First-principles data

Compound & Symmetry & Case & Theory & Remark & Result \\
\hline
gas-phase reaction RuCpMe(CO)2 → RuCpMe(CO) + CO & - & - & a collision-limit estimate on ωB97M-V//PBE0-D3(BJ) & not checked against measurements & log10 of an upper bound on the high-pressure rate constant in s⁻¹ at 200 °C -2.6; log10 of an upper bound on the high-pressure rate constant in s⁻¹ at 300 °C 1.1; log10 of an upper bound on the high-pressure rate constant in s⁻¹ at 400 °C 3.7 \\
orthorhombic (Pca2_1) Hf$_{0.5}$Zr$_{0.5}$O$_{2}$(001) ferroelectric capacitor with W(110) electrodes at zero bias & - & 8 cation planes thick, ordered alloy, bcc W strained to fit the film, abrupt single-domain model, polarization counted from cubic fluorite, with 1 O removed for each outermost cation at its top interface, polarized toward the top interface & HSE06 band edges on the r²SCAN+rVV10 line-up & this method missed its lab check & electron Schottky barrier height with polarization pointing away from the interface 1.80 eV; electron Schottky barrier height with polarization pointing toward the interface 0.90 eV; Schottky barrier for holes Φ$_{Bp}$ (P away from the contact) 3.94 eV; hole Schottky barrier height with polarization pointing toward the interface 4.84 eV \\
polar orthorhombic (Pca21) ZrO2 with Ba on 3.12% of the cation sites and compensating vacancies on 1.56% of the O sites & - & (111) film at -1% biaxial strain, one quasi-random Zr31BaO63 cell, lowest unconstrained path found for polarization reversal in 32 formula units & DFT (r2SCAN) & not checked against measurements & polarization switching barrier 34.4 meV per formula unit \\
β-Si3N4 & P63/m & interstitial Ti, charge 0, spin 1, about Ci symmetry, nucleus: Si with 4 N at 1.72 to 1.76 Å, 2.8 Å from the atom with the most spin, mean of 2 alike & r²SCAN on HSE06 geometries & this charge is never the stable one & N↑ − N↓ in the atom's Voronoi cell 0.030 electrons \\
amorphous 5:1:3 indium-gallium-zinc oxide & - & O atom (bonded to 1 In, 1 Ga and 2 Zn; 3.62 Å from the defect) at an O vacancy holding two H (charge 0; as two H on metals; the missing O was bonded to 3 In and 1 Zn; nearest metals In at 2.0 Å, In at 2.5 Å, Zn at 2.5 Å, In at 2.7 Å and In at 2.8 Å) & HSE06 on r²SCAN geometries & such values missed their lab check; a learned potential made the glass; includes a lasting rearrangement of the glass & ¹⁷O QCC (C_Q) 2.38 MHz \\
one Rh atom on free-standing monolayer 1T-TiS2 with two S vacancies, one in each face and as close as they can be & - & at the transition state for passing through & r²SCAN+rVV10 & the spin state depends on the k-mesh & Hirshfeld atomic spin moment, Rh 0.31 μ_B; total magnetic moment 2.03 μ_B \\
Cu$_{2}$O(100) with 5.6×10¹⁴ cm⁻² bridging OH (copper native oxide model) & - & reaction O-H* + Hf(NMe2)4 → O-Hf(NMe2)3* + HNMe2 (Hf(NMe2)4 = tetrakis(dimethylamido)hafnium) at a full inhibitor layer of butylphosphonic acid (bound by BuPO3H2 + OH* → PC4H10O3* + H2O; 5.6 per nm²), less one molecule per cell,, supercell area 1.43 nm², p$_{gas}$ = 10 Pa & transition-state theory on optB88-vdW//r²SCAN+rVV10 & not checked against measurements; a surface atom is drawn up, over an unknown barrier; from a constrained structure, not a true saddle; the final products' energy is unknown; the reference layer relaxed to a lower form; with estimated vibrations & log10(net TOF / s⁻¹) at 150 °C, without competing reactions -83.3; log10(net TOF / s⁻¹) at 250 °C, without competing reactions -68.4; log10(net TOF / s⁻¹) at 350 °C, without competing reactions -58.3 \\
4H-SiC & - & (P$_{\mathrm{C}}$ + V$_{\mathrm{Si}}$) complex, Si at the h site, C at the k site, total moment 0 μB for q = -1 and 1 μB for q = -2, metastable geometry for q = -2 & hybrid DFT (HSE06) & the same atoms are lower as another defect & mass-weighted atomic displacement between the relaxed -1 and -2 charge states 2.12 amu^½ Å; largest shift in atomic position between the relaxed -1 and -2 charge states 0.29 Å \\